DFT results

compound, system, functional, mean distance from P to 3 Si neighbours (for the defect's P) [Å]
β-silicon nitride, "P atom occupying a N lattice site (P_N), defect charge 0, near-Cs geometry, strictly C1", RPBE at r2SCAN's lattice, 2.111